Computed values

Q: What does PBE give for the rubidium calcium indium phosphide RbCaInP2 in P-4m2 (+2.4% biaxial strain in (001), no Poisson relaxation)?
A: The energy relative to the unstrained cell is 7.641 meV/atom and the mean in-plane stress, positive in tension is 1.367 GPa.

Task: estimate the PBE result for a sheet of In4SSe2Te3 (on the lattice of Sb4SSe2Te3) (remark: doubtful).
Answer: ionization energy 4.26 eV